Relaxed structures from a DFT study of the etch step *Ga + *NH2 + HI(g) → *Ga-I + NH3(g) (HI turning NH2 into NH3) on GaN(10-10), with one NH2 on each top Ga and one H on each top N

They can include metastable forms, forms that only their symmetry keeps from distorting, and reference structures, such as a clean host or a free molecule. Many lattices were held, and may come from another functional. Learned potentials proposed many of the starting structures, and made any amorphous part.

A slab (48 Ga, 37 H, 1 I and 60 N atoms), relaxed in r2SCAN+rVV10 with the first 72 atoms held:
146
Lattice="10.8451 0 0 -4.9375 9.0948 0 0 0 30" pbc="T T F"
H 2.153 0.94 6
H 4.947 2.454 6.001
H 7.739 3.969 6
H -0.313 5.485 6.001
H 2.476 7.003 6
H 5.271 8.517 6.001
H 4.32 0.944 6.148
H 7.113 2.458 6.148
H -0.94 3.975 6.149
H 1.854 5.49 6.149
H 4.644 7.007 6.148
H -3.407 8.523 6.148
N 1.445 0.383 6.471
N 4.237 1.899 6.471
N 7.03 3.414 6.471
N -1.023 4.93 6.472
N 1.769 6.446 6.472
N 4.561 7.962 6.471
H 8.385 1.216 7.479
H 0.332 2.733 7.479
H 3.125 4.248 7.479
H 5.918 5.764 7.479
H -2.135 7.279 7.479
H 0.656 8.796 7.479
Ga 1.394 0.711 8.309
Ga 4.186 2.227 8.309
Ga 6.979 3.743 8.309
Ga -1.074 5.258 8.309
Ga 1.718 6.775 8.31
Ga 4.51 8.29 8.309
N 8.537 0.934 8.448
N 0.484 2.45 8.448
N 3.276 3.966 8.448
N 6.068 5.481 8.448
N -1.985 6.997 8.448
N 0.807 8.513 8.448
Ga 6.809 0.778 9.312
N 3.084 0.95 9.274
Ga -1.244 2.294 9.312
N 5.876 2.466 9.274
Ga 1.548 3.81 9.312
N 8.668 3.982 9.274
Ga 4.341 5.326 9.312
N 0.615 5.498 9.275
Ga -3.712 6.841 9.312
N 3.407 7.013 9.274
Ga -0.92 8.357 9.312
N 6.199 8.529 9.274
N 7.122 0.198 11.127
Ga 2.79 1.514 11.105
N -0.93 1.714 11.127
Ga 5.582 3.03 11.106
N 1.862 3.23 11.127
Ga 8.374 4.546 11.106
N 4.654 4.745 11.127
Ga 0.321 6.062 11.106
N -3.399 6.261 11.127
Ga 3.113 7.577 11.106
N -0.607 7.777 11.128
Ga 5.905 9.093 11.105
Ga 5.421 0.001 12.048
N 1.697 0.198 12.031
Ga 8.213 1.517 12.047
N 4.489 1.714 12.031
Ga 0.16 3.033 12.048
N 7.282 3.229 12.032
Ga 2.952 4.549 12.048
N -0.771 4.745 12.031
Ga 5.745 6.064 12.048
N 2.021 6.261 12.031
Ga -2.309 7.58 12.048
N 4.813 7.777 12.031
Ga 1.392 0.757 13.87
N 8.523 0.957 13.874
Ga 4.183 2.278 13.869
N 0.464 2.471 13.883
Ga 6.977 3.792 13.868
N 3.253 3.988 13.884
Ga -1.077 5.299 13.864
N 6.05 5.505 13.882
Ga 1.718 6.821 13.865
N -2.008 7.014 13.876
Ga 4.517 8.338 13.865
N 0.787 8.535 13.876
Ga 6.822 0.768 14.782
N 3.092 0.959 14.798
Ga 9.609 2.273 14.813
N 5.882 2.475 14.797
Ga 1.558 3.779 14.82
N 8.677 3.987 14.795
Ga 4.351 5.302 14.809
N 0.626 5.495 14.781
Ga -3.704 6.822 14.815
N 3.423 7.019 14.781
Ga -0.922 8.338 14.784
N -4.635 8.537 14.803
Ga -0.005 0.025 16.632
N 7.128 0.213 16.612
Ga 2.778 1.521 16.631
N 9.905 1.716 16.639
Ga 5.576 3.052 16.627
Ga 8.365 4.562 16.62
N 4.649 4.743 16.643
Ga 0.296 6.072 16.591
N -3.4 6.264 16.644
Ga 3.121 7.613 16.592
N -0.623 7.775 16.613
N 1.862 3.22 16.662
N 2.026 6.268 17.426
N 1.716 0.167 17.516
N 4.514 1.678 17.504
N 7.296 3.205 17.506
N -0.754 4.719 17.491
N 4.829 7.75 17.5
Ga 0.496 9.068 17.48
Ga 8.231 1.494 17.61
Ga 0.179 2.995 17.641
Ga 2.95 4.536 17.602
Ga 5.761 6.022 17.613
Ga -2.296 7.543 17.621
H 7.112 3.605 18.438
H -0.899 5.095 18.435
H 1.881 6.479 18.412
H 4.611 8.073 18.447
H 1.522 0.506 18.468
H 4.33 1.906 18.494
N 6.156 5.365 19.335
N -1.789 6.965 19.344
N 0.837 8.494 19.349
N 8.404 0.777 19.359
N 0.33 2.266 19.361
N 2.913 4.404 19.45
H 0.398 7.587 19.543
H 1.845 8.526 19.56
H 9.377 0.87 19.659
H 5.38 4.823 19.711
H -2.391 6.217 19.684
H 1.219 2.49 19.807
H 3.2 3.562 19.945
H 5.283 0.055 20.001
H -0.371 2.649 19.993
H 3.272 5.204 19.959
H 6.359 6.081 20.027
H -1.86 7.717 20.033
H 7.871 1.302 20.051
I 3.562 1.267 21.081

A slab (48 Ga, 37 H, 1 I and 60 N atoms), relaxed in r2SCAN+rVV10 with the first 72 atoms held:
146
Lattice="10.8451 0 0 -4.9375 9.0948 0 0 0 30" pbc="T T F"
H 2.153 0.94 6
H 4.947 2.454 6.001
H 7.739 3.969 6
H -0.313 5.485 6.001
H 2.476 7.003 6
H 5.271 8.517 6.001
H 4.32 0.944 6.148
H 7.113 2.458 6.148
H -0.94 3.975 6.149
H 1.854 5.49 6.149
H 4.644 7.007 6.148
H -3.407 8.523 6.148
N 1.445 0.383 6.471
N 4.237 1.899 6.471
N 7.03 3.414 6.471
N -1.023 4.93 6.472
N 1.769 6.446 6.472
N 4.561 7.962 6.471
H 8.385 1.216 7.479
H 0.332 2.733 7.479
H 3.125 4.248 7.479
H 5.918 5.764 7.479
H -2.135 7.279 7.479
H 0.656 8.796 7.479
Ga 1.394 0.711 8.309
Ga 4.186 2.227 8.309
Ga 6.979 3.743 8.309
Ga -1.074 5.258 8.309
Ga 1.718 6.775 8.31
Ga 4.51 8.29 8.309
N 8.537 0.934 8.448
N 0.484 2.45 8.448
N 3.276 3.966 8.448
N 6.068 5.481 8.448
N -1.985 6.997 8.448
N 0.807 8.513 8.448
Ga 6.809 0.778 9.312
N 3.084 0.95 9.274
Ga -1.244 2.294 9.312
N 5.876 2.466 9.274
Ga 1.548 3.81 9.312
N 8.668 3.982 9.274
Ga 4.341 5.326 9.312
N 0.615 5.498 9.275
Ga -3.712 6.841 9.312
N 3.407 7.013 9.274
Ga -0.92 8.357 9.312
N 6.199 8.529 9.274
N 7.122 0.198 11.127
Ga 2.79 1.514 11.105
N -0.93 1.714 11.127
Ga 5.582 3.03 11.106
N 1.862 3.23 11.127
Ga 8.374 4.546 11.106
N 4.654 4.745 11.127
Ga 0.321 6.062 11.106
N -3.399 6.261 11.127
Ga 3.113 7.577 11.106
N -0.607 7.777 11.128
Ga 5.905 9.093 11.105
Ga 5.421 0.001 12.048
N 1.697 0.198 12.031
Ga 8.213 1.517 12.047
N 4.489 1.714 12.031
Ga 0.16 3.033 12.048
N 7.282 3.229 12.032
Ga 2.952 4.549 12.048
N -0.771 4.745 12.031
Ga 5.745 6.064 12.048
N 2.021 6.261 12.031
Ga -2.309 7.58 12.048
N 4.813 7.777 12.031
Ga 1.394 0.757 13.868
N 8.518 0.954 13.884
Ga 4.181 2.276 13.866
N 0.462 2.469 13.882
Ga 6.98 3.788 13.863
N 3.252 3.988 13.878
Ga -1.071 5.306 13.864
N 6.048 5.503 13.878
Ga 1.718 6.825 13.866
N -2.005 7.019 13.879
Ga 4.512 8.336 13.87
N 0.785 8.535 13.879
Ga 6.815 0.751 14.801
N 3.09 0.958 14.796
Ga -1.23 2.268 14.81
N 5.888 2.466 14.781
Ga 1.554 3.788 14.811
N -2.161 3.98 14.779
Ga 4.344 5.309 14.799
N 0.631 5.507 14.787
Ga 7.139 6.824 14.806
N 3.415 7.026 14.801
Ga -0.918 8.341 14.804
N -4.636 8.539 14.802
Ga 2.77 1.532 16.624
Ga 5.562 3.059 16.591
N 1.838 3.222 16.639
Ga -2.478 4.579 16.59
N 4.635 4.746 16.618
Ga 0.31 6.091 16.604
N 7.439 6.266 16.628
Ga 3.112 7.589 16.631
N -0.607 7.791 16.632
Ga -4.931 9.087 16.64
N 7.113 0.195 16.65
N 9.916 1.697 16.663
N 1.728 0.162 17.518
Ga 8.207 1.52 17.526
N 4.499 1.713 17.485
N 7.294 3.216 17.465
N -0.764 4.739 17.457
N 2.032 6.235 17.5
N 4.833 7.731 17.509
Ga 0.154 3.031 17.622
Ga 2.966 4.494 17.605
Ga 5.764 5.997 17.605
Ga -2.283 7.522 17.62
Ga 0.463 9.089 17.597
H 4.296 2.115 18.414
H 7.109 3.635 18.391
H -0.944 5.139 18.391
H 1.532 0.413 18.495
H 1.876 6.529 18.466
H 4.766 8.001 18.501
N 3.282 3.813 19.33
N 6.139 5.215 19.28
N -1.837 6.787 19.3
N 0.398 2.764 19.446
N 0.803 8.724 19.433
N 8.219 1.071 19.462
H 5.404 4.555 19.531
H 7.396 0.438 19.638
H 2.41 3.361 19.632
H -2.601 6.178 19.595
H 0.494 7.794 19.707
H 9.071 0.601 19.833
H 0.34 1.843 19.876
H 5.202 0.257 20.027
H 8.103 1.909 20.028
H 3.479 4.522 20.032
H 6.165 5.908 20.028
H -1.805 7.498 20.026
H -0.07 3.429 20.052
I 6.03 8.526 20.887

A slab (48 Ga, 34 H, 1 I and 59 N atoms), relaxed in r2SCAN+rVV10 with the first 72 atoms held:
142
Lattice="10.8451 0 0 -4.9375 9.0948 0 0 0 30" pbc="T T F"
H 2.153 0.94 6
H 4.947 2.454 6.001
H 7.739 3.969 6
H -0.313 5.485 6.001
H 2.476 7.003 6
H 5.271 8.517 6.001
H 4.32 0.944 6.148
H 7.113 2.458 6.148
H -0.94 3.975 6.149
H 1.854 5.49 6.149
H 4.644 7.007 6.148
H -3.407 8.523 6.148
N 1.445 0.383 6.471
N 4.237 1.899 6.471
N 7.03 3.414 6.471
N -1.023 4.93 6.472
N 1.769 6.446 6.472
N 4.561 7.962 6.471
H 8.385 1.216 7.479
H 0.332 2.733 7.479
H 3.125 4.248 7.479
H 5.918 5.764 7.479
H -2.135 7.279 7.479
H 0.656 8.796 7.479
Ga 1.394 0.711 8.309
Ga 4.186 2.227 8.309
Ga 6.979 3.743 8.309
Ga -1.074 5.258 8.309
Ga 1.718 6.775 8.31
Ga 4.51 8.29 8.309
N 8.537 0.934 8.448
N 0.484 2.45 8.448
N 3.276 3.966 8.448
N 6.068 5.481 8.448
N -1.985 6.997 8.448
N 0.807 8.513 8.448
Ga 6.809 0.778 9.312
N 3.084 0.95 9.274
Ga -1.244 2.294 9.312
N 5.876 2.466 9.274
Ga 1.548 3.81 9.312
N 8.668 3.982 9.274
Ga 4.341 5.326 9.312
N 0.615 5.498 9.275
Ga -3.712 6.841 9.312
N 3.407 7.013 9.274
Ga -0.92 8.357 9.312
N 6.199 8.529 9.274
N 7.122 0.198 11.127
Ga 2.79 1.514 11.105
N -0.93 1.714 11.127
Ga 5.582 3.03 11.106
N 1.862 3.23 11.127
Ga 8.374 4.546 11.106
N 4.654 4.745 11.127
Ga 0.321 6.062 11.106
N -3.399 6.261 11.127
Ga 3.113 7.577 11.106
N -0.607 7.777 11.128
Ga 5.905 9.093 11.105
Ga 5.421 0.001 12.048
N 1.697 0.198 12.031
Ga 8.213 1.517 12.047
N 4.489 1.714 12.031
Ga 0.16 3.033 12.048
N 7.282 3.229 12.032
Ga 2.952 4.549 12.048
N -0.771 4.745 12.031
Ga 5.745 6.064 12.048
N 2.021 6.261 12.031
Ga -2.309 7.58 12.048
N 4.813 7.777 12.031
Ga 1.395 0.757 13.867
N 8.52 0.956 13.874
Ga 4.185 2.277 13.865
N 0.465 2.47 13.875
Ga 6.98 3.789 13.865
N 3.253 3.987 13.874
Ga -1.073 5.308 13.866
N 6.049 5.502 13.882
Ga 1.719 6.825 13.868
N -2.005 7.022 13.889
Ga 4.511 8.336 13.866
N 0.786 8.535 13.884
Ga 6.823 0.761 14.802
N 3.097 0.955 14.793
Ga 9.609 2.274 14.8
N 5.886 2.471 14.784
Ga 1.553 3.79 14.797
N -2.164 3.992 14.789
Ga 4.344 5.302 14.802
N 0.626 5.509 14.796
Ga 7.136 6.817 14.81
N 3.42 7.02 14.791
Ga -0.909 8.338 14.813
N 6.212 8.532 14.792
Ga 10.826 0.015 16.611
N 7.128 0.201 16.624
Ga 2.787 1.549 16.609
N 9.908 1.711 16.621
Ga 5.579 3.054 16.607
N 1.847 3.232 16.622
Ga 8.366 4.555 16.615
N 4.632 4.739 16.624
Ga 0.323 6.075 16.622
Ga 3.116 7.599 16.616
N 7.437 6.26 16.658
N -0.608 7.778 16.67
N 1.709 0.19 17.485
N 4.509 1.695 17.493
N 7.304 3.199 17.483
N -0.75 4.716 17.491
N 2.043 6.244 17.499
N 4.842 7.741 17.506
Ga 8.229 1.487 17.603
Ga 0.17 2.984 17.592
Ga 2.95 4.508 17.6
Ga 5.739 5.999 17.627
Ga -2.318 7.578 17.555
Ga 0.521 9.079 17.613
H 1.54 0.549 18.433
H 4.33 2.066 18.435
H 7.069 3.612 18.404
H 1.876 6.622 18.439
H 4.672 8.121 18.445
H -0.934 5.023 18.45
N 8.625 0.85 19.335
N 0.49 2.334 19.331
N 3.205 3.833 19.341
N 5.977 5.124 19.266
N 0.993 8.526 19.355
H 5.157 4.583 19.536
H 7.958 0.127 19.604
H -0.217 1.641 19.58
H 2.504 3.123 19.554
H 0.257 7.962 19.773
H 6.015 0.231 19.978
H 8.572 1.566 20.055
H 0.469 3.043 20.059
H 3.149 4.525 20.083
H 6.303 5.664 20.056
I -2.126 7.036 20.093

A slab (48 Ga, 34 H, 1 I and 59 N atoms), relaxed in r2SCAN+rVV10 with the first 72 atoms held:
142
Lattice="10.8451 0 0 -4.9375 9.0948 0 0 0 30" pbc="T T F"
H 2.153 0.94 6
H 4.947 2.454 6.001
H 7.739 3.969 6
H -0.313 5.485 6.001
H 2.476 7.003 6
H 5.271 8.517 6.001
H 4.32 0.944 6.148
H 7.113 2.458 6.148
H -0.94 3.975 6.149
H 1.854 5.49 6.149
H 4.644 7.007 6.148
H -3.407 8.523 6.148
N 1.445 0.383 6.471
N 4.237 1.899 6.471
N 7.03 3.414 6.471
N -1.023 4.93 6.472
N 1.769 6.446 6.472
N 4.561 7.962 6.471
H 8.385 1.216 7.479
H 0.332 2.733 7.479
H 3.125 4.248 7.479
H 5.918 5.764 7.479
H -2.135 7.279 7.479
H 0.656 8.796 7.479
Ga 1.394 0.711 8.309
Ga 4.186 2.227 8.309
Ga 6.979 3.743 8.309
Ga -1.074 5.258 8.309
Ga 1.718 6.775 8.31
Ga 4.51 8.29 8.309
N 8.537 0.934 8.448
N 0.484 2.45 8.448
N 3.276 3.966 8.448
N 6.068 5.481 8.448
N -1.985 6.997 8.448
N 0.807 8.513 8.448
Ga 6.809 0.778 9.312
N 3.084 0.95 9.274
Ga -1.244 2.294 9.312
N 5.876 2.466 9.274
Ga 1.548 3.81 9.312
N 8.668 3.982 9.274
Ga 4.341 5.326 9.312
N 0.615 5.498 9.275
Ga -3.712 6.841 9.312
N 3.407 7.013 9.274
Ga -0.92 8.357 9.312
N 6.199 8.529 9.274
N 7.122 0.198 11.127
Ga 2.79 1.514 11.105
N -0.93 1.714 11.127
Ga 5.582 3.03 11.106
N 1.862 3.23 11.127
Ga 8.374 4.546 11.106
N 4.654 4.745 11.127
Ga 0.321 6.062 11.106
N -3.399 6.261 11.127
Ga 3.113 7.577 11.106
N -0.607 7.777 11.128
Ga 5.905 9.093 11.105
Ga 5.421 0.001 12.048
N 1.697 0.198 12.031
Ga 8.213 1.517 12.047
N 4.489 1.714 12.031
Ga 0.16 3.033 12.048
N 7.282 3.229 12.032
Ga 2.952 4.549 12.048
N -0.771 4.745 12.031
Ga 5.745 6.064 12.048
N 2.021 6.261 12.031
Ga -2.309 7.58 12.048
N 4.813 7.777 12.031
Ga 1.396 0.757 13.868
N 8.52 0.958 13.879
Ga 4.185 2.277 13.863
N 0.464 2.469 13.879
Ga 6.98 3.786 13.868
N 3.254 3.987 13.874
Ga -1.073 5.307 13.864
N 6.051 5.502 13.882
Ga 1.719 6.823 13.868
N -2.006 7.021 13.886
Ga 4.509 8.338 13.864
N 0.789 8.535 13.884
Ga 6.822 0.759 14.809
N 3.099 0.956 14.791
Ga -1.235 2.273 14.808
N 5.884 2.468 14.785
Ga 1.555 3.79 14.798
N -2.161 3.991 14.791
Ga 4.346 5.303 14.802
N 0.623 5.505 14.79
Ga 7.137 6.818 14.808
N 3.423 7.021 14.787
Ga -0.909 8.338 14.808
N 6.209 8.533 14.795
Ga 10.822 0.01 16.613
N 7.136 0.199 16.635
Ga 2.795 1.55 16.607
N 9.909 1.709 16.643
Ga 5.566 3.051 16.607
N 1.853 3.23 16.623
Ga 8.367 4.562 16.614
N 4.634 4.742 16.622
Ga 0.325 6.074 16.617
Ga 3.115 7.589 16.613
N 7.44 6.266 16.657
N -0.607 7.777 16.656
N 1.709 0.192 17.468
N 4.513 1.676 17.509
N 7.289 3.214 17.458
N -0.748 4.712 17.503
N 2.046 6.23 17.476
Ga -2.309 7.583 17.545
N 4.837 7.744 17.517
Ga 8.216 1.508 17.598
Ga 0.181 2.986 17.596
Ga 2.954 4.514 17.602
Ga 5.745 5.997 17.63
Ga 0.531 9.058 17.626
H 1.579 0.529 18.426
H 4.336 2.06 18.446
H 7.073 3.612 18.389
H 1.806 6.634 18.399
H -0.93 5.035 18.458
H 4.63 8.098 18.458
N 0.582 2.367 19.339
N 3.248 3.857 19.344
N 6.016 5.147 19.273
N 1.054 8.313 19.267
N 8.494 1.05 19.415
H 0.084 1.532 19.63
H 2.537 3.159 19.569
H 5.205 4.604 19.564
H 1.949 8.635 19.616
H 9.125 1.734 19.826
H 7.628 1.181 19.935
H 6.351 5.704 20.047
H 0.383 8.309 20.024
H 0.469 3.045 20.086
H 3.188 4.569 20.067
I -2.127 7.18 20.098

A slab (48 Ga, 34 H, 1 I and 59 N atoms), relaxed in r2SCAN+rVV10 with the first 72 atoms held:
142
Lattice="10.8451 0 0 -4.9375 9.0948 0 0 0 30" pbc="T T F"
H 2.153 0.94 6
H 4.947 2.454 6.001
H 7.739 3.969 6
H -0.313 5.485 6.001
H 2.476 7.003 6
H 5.271 8.517 6.001
H 4.32 0.944 6.148
H 7.113 2.458 6.148
H -0.94 3.975 6.149
H 1.854 5.49 6.149
H 4.644 7.007 6.148
H -3.407 8.523 6.148
N 1.445 0.383 6.471
N 4.237 1.899 6.471
N 7.03 3.414 6.471
N -1.023 4.93 6.472
N 1.769 6.446 6.472
N 4.561 7.962 6.471
H 8.385 1.216 7.479
H 0.332 2.733 7.479
H 3.125 4.248 7.479
H 5.918 5.764 7.479
H -2.135 7.279 7.479
H 0.656 8.796 7.479
Ga 1.394 0.711 8.309
Ga 4.186 2.227 8.309
Ga 6.979 3.743 8.309
Ga -1.074 5.258 8.309
Ga 1.718 6.775 8.31
Ga 4.51 8.29 8.309
N 8.537 0.934 8.448
N 0.484 2.45 8.448
N 3.276 3.966 8.448
N 6.068 5.481 8.448
N -1.985 6.997 8.448
N 0.807 8.513 8.448
Ga 6.809 0.778 9.312
N 3.084 0.95 9.274
Ga -1.244 2.294 9.312
N 5.876 2.466 9.274
Ga 1.548 3.81 9.312
N 8.668 3.982 9.274
Ga 4.341 5.326 9.312
N 0.615 5.498 9.275
Ga -3.712 6.841 9.312
N 3.407 7.013 9.274
Ga -0.92 8.357 9.312
N 6.199 8.529 9.274
N 7.122 0.198 11.127
Ga 2.79 1.514 11.105
N -0.93 1.714 11.127
Ga 5.582 3.03 11.106
N 1.862 3.23 11.127
Ga 8.374 4.546 11.106
N 4.654 4.745 11.127
Ga 0.321 6.062 11.106
N -3.399 6.261 11.127
Ga 3.113 7.577 11.106
N -0.607 7.777 11.128
Ga 5.905 9.093 11.105
Ga 5.421 0.001 12.048
N 1.697 0.198 12.031
Ga 8.213 1.517 12.047
N 4.489 1.714 12.031
Ga 0.16 3.033 12.048
N 7.282 3.229 12.032
Ga 2.952 4.549 12.048
N -0.771 4.745 12.031
Ga 5.745 6.064 12.048
N 2.021 6.261 12.031
Ga -2.309 7.58 12.048
N 4.813 7.777 12.031
Ga 1.396 0.756 13.866
N 8.522 0.956 13.873
Ga 4.187 2.275 13.866
N 0.464 2.47 13.874
Ga 6.98 3.79 13.865
N 3.254 3.986 13.874
Ga -1.072 5.308 13.868
N 6.051 5.505 13.884
Ga 1.719 6.826 13.867
N -2.004 7.021 13.89
Ga 4.511 8.336 13.866
N 0.787 8.536 13.883
Ga 6.824 0.763 14.8
N 3.096 0.951 14.788
Ga -1.236 2.276 14.798
N 5.89 2.474 14.782
Ga 1.554 3.789 14.798
N -2.166 3.993 14.795
Ga 4.343 5.303 14.802
N 0.628 5.509 14.796
Ga 7.138 6.819 14.812
N 3.419 7.02 14.791
Ga -0.906 8.338 14.813
N -4.632 8.532 14.794
Ga 10.825 0.021 16.611
N 7.132 0.202 16.62
Ga 2.793 1.551 16.606
N 9.907 1.716 16.62
Ga 5.575 3.051 16.608
N 1.847 3.233 16.621
Ga -2.475 4.557 16.621
N 4.642 4.745 16.622
Ga 0.334 6.07 16.624
Ga 3.11 7.597 16.616
N -3.4 6.262 16.669
N -0.598 7.772 16.668
N 1.71 0.192 17.489
N 4.518 1.68 17.47
N 7.298 3.209 17.496
N -0.747 4.717 17.49
N 2.054 6.227 17.511
N 4.833 7.752 17.494
Ga 8.229 1.487 17.602
Ga 0.172 2.985 17.592
Ga 2.974 4.487 17.609
Ga 5.741 6.017 17.611
Ga -2.305 7.588 17.555
Ga 0.526 9.082 17.613
H 1.546 0.555 18.437
H 4.273 2.102 18.386
H 7.05 3.558 18.432
H 4.67 8.122 18.438
H -0.922 5.025 18.451
H 1.893 6.603 18.452
N 3.261 3.627 19.245
N 8.618 0.87 19.341
N 0.46 2.36 19.343
N 5.888 5.288 19.342
N 1.031 8.536 19.351
H 7.938 0.158 19.608
H -0.242 1.658 19.582
H 2.453 3.162 19.646
H 0.345 7.903 19.751
H 5.06 5.516 19.888
H 6.657 5.698 19.863
H 5.962 0.238 19.985
H 8.56 1.598 20.048
H 3.851 4.016 19.964
H 0.407 3.074 20.064
I -2.037 7.046 20.101

A slab (48 Ga, 34 H, 1 I and 59 N atoms), relaxed in r2SCAN+rVV10 with the first 72 atoms held:
142
Lattice="10.8451 0 0 -4.9375 9.0948 0 0 0 30" pbc="T T F"
H 2.153 0.94 6
H 4.947 2.454 6.001
H 7.739 3.969 6
H -0.313 5.485 6.001
H 2.476 7.002 6
H 5.27 8.517 6.001
H 4.32 0.944 6.148
H 7.113 2.458 6.148
H -0.94 3.975 6.149
H 1.854 5.49 6.149
H 4.644 7.007 6.148
H -3.407 8.523 6.148
N 1.445 0.383 6.471
N 4.237 1.899 6.471
N 7.03 3.414 6.471
N -1.023 4.93 6.472
N 1.769 6.446 6.472
N 4.561 7.962 6.471
H 8.385 1.216 7.479
H 0.332 2.733 7.479
H 3.125 4.248 7.479
H 5.918 5.764 7.479
H -2.136 7.279 7.479
H 0.656 8.796 7.479
Ga 1.394 0.711 8.309
Ga 4.186 2.227 8.309
Ga 6.978 3.742 8.309
Ga -1.074 5.258 8.31
Ga 1.718 6.775 8.31
Ga 4.51 8.29 8.309
N 8.537 0.934 8.448
N 0.484 2.45 8.448
N 3.276 3.966 8.448
N 6.068 5.481 8.448
N -1.985 6.997 8.448
N 0.807 8.513 8.448
Ga 6.809 0.778 9.312
N 3.084 0.95 9.274
Ga -1.244 2.294 9.312
N 5.876 2.466 9.274
Ga 1.548 3.81 9.312
N 8.668 3.982 9.274
Ga 4.341 5.326 9.312
N 0.615 5.498 9.275
Ga -3.712 6.842 9.312
N 3.407 7.013 9.274
Ga -0.92 8.357 9.312
N 6.199 8.529 9.274
N 7.122 0.198 11.128
Ga 2.79 1.514 11.105
N -0.93 1.714 11.127
Ga 5.582 3.03 11.106
N 1.862 3.23 11.127
Ga 8.374 4.546 11.106
N 4.654 4.746 11.127
Ga 0.321 6.062 11.106
N -3.399 6.261 11.127
Ga 3.113 7.577 11.106
N -0.607 7.777 11.128
Ga 5.905 9.093 11.105
Ga 5.421 0.001 12.048
N 1.697 0.198 12.031
Ga 8.213 1.517 12.047
N 4.49 1.714 12.031
Ga 0.16 3.033 12.048
N 7.282 3.229 12.032
Ga 2.952 4.549 12.048
N -0.771 4.745 12.031
Ga 5.744 6.064 12.048
N 2.021 6.261 12.031
Ga -2.309 7.58 12.048
N 4.813 7.777 12.031
Ga 1.396 0.757 13.867
N 8.52 0.956 13.874
Ga 4.186 2.277 13.865
N 0.465 2.47 13.875
Ga 6.98 3.789 13.866
N 3.253 3.987 13.874
Ga -1.073 5.308 13.866
N 6.05 5.502 13.882
Ga 1.72 6.825 13.868
N -2.005 7.022 13.889
Ga 4.511 8.337 13.865
N 0.786 8.535 13.885
Ga 6.823 0.761 14.803
N 3.099 0.955 14.792
Ga -1.236 2.275 14.8
N 5.887 2.471 14.785
Ga 1.553 3.79 14.797
N -2.164 3.993 14.791
Ga 4.345 5.302 14.803
N 0.625 5.509 14.797
Ga 7.136 6.818 14.81
N 3.421 7.02 14.791
Ga -0.909 8.338 14.814
N 6.212 8.532 14.791
Ga 10.824 0.017 16.609
N 7.128 0.2 16.625
Ga 2.787 1.551 16.608
N 9.907 1.713 16.621
Ga 5.579 3.054 16.608
N 1.848 3.234 16.622
Ga 8.367 4.556 16.618
N 4.633 4.74 16.624
Ga 0.324 6.074 16.624
Ga 3.117 7.599 16.616
N 7.438 6.26 16.659
N -0.608 7.776 16.671
N 1.708 0.193 17.478
N 4.509 1.694 17.493
N 7.304 3.199 17.484
N -0.749 4.715 17.498
N 2.044 6.244 17.499
N 4.842 7.742 17.506
Ga 8.228 1.488 17.603
Ga 0.173 2.982 17.594
Ga 2.951 4.509 17.599
Ga 5.74 5.999 17.628
Ga -2.321 7.583 17.554
Ga 0.521 9.077 17.613
H 1.538 0.553 18.426
H 4.332 2.064 18.435
H 7.069 3.612 18.405
H 1.876 6.623 18.439
H 4.674 8.121 18.445
H -0.934 5.024 18.457
N 8.626 0.85 19.335
N 0.501 2.309 19.323
N 3.208 3.838 19.342
N 5.979 5.127 19.267
N 0.991 8.515 19.354
H 5.157 4.589 19.54
H 7.966 0.122 19.604
H -0.212 1.622 19.572
H 2.518 3.117 19.552
H 0.244 7.97 19.776
H 6.033 0.222 19.973
H 8.569 1.564 20.056
H 0.504 3.003 20.064
H 3.134 4.531 20.082
H 6.306 5.669 20.055
I -2.154 7.081 20.1
